Task: estimate the r2SCAN-D4//ωB97X-D3(BJ) result for the gas-phase protolysis SiH(CH3)3 + PH3 → CH3Si(CH3)2PH2 + H2 (remark: the same calculation in ωB97M-V missed its lab check on activation energies).
Answer: 298 K activation enthalpy for the singlet channel measured from the separated-reactant asymptote 224.7 kJ/mol

Q: What does r2SCAN-D4//ωB97X-D3(BJ) give for the gas-phase abstraction Rh(MeCp)(chd) + Cl → Rh(cyclo[C(CH2)CHCHCHCH])(chd) + HCl (chd: 1,3-cyclohexadiene) (remark: the same calculation in ωB97M-V missed its lab check on activation energies; the saddle lies below the separated products; a lower saddle may exist)?
A: The 298 K activation enthalpy for the doublet channel measured from the separated-reactant asymptote is -105.3 kJ/mol.

Q: What does r2SCAN-D4//ωB97X-D3(BJ) give for the gas-phase oxidative addition Ir(MeC(NMe)2)(CO)2 + Si2H6 → Ir(MeC(NMe)2)(SiH3)2(CO)2 (Me-amd: N,N'-dimethylacetamidinate) (remark: the same calculation in ωB97M-V missed its lab check on activation energies)?
A: The 298 K activation enthalpy for the singlet channel measured from the separated-reactant asymptote is 34.3 kJ/mol.

Q: What does CCSD(T)//ωB97X-D3(BJ) give for the gas-phase reaction HfI4 + CH3SH → Hf(CH3S)I3 + HI (remark: the same calculation in ωB97M-V missed its lab check on activation energies; its basis overbinds saddles with such heavy atoms, so the barrier is probably too low)?
A: The 298 K activation enthalpy for the singlet channel measured from the separated-reactant asymptote is 59.2 kJ/mol.